DFT results

formula & system & method & ionization potential (IP) [eV] \\
\hline
Bi2Te3 & nanosheet & PBEsol+D3(BJ) & 5.3 \\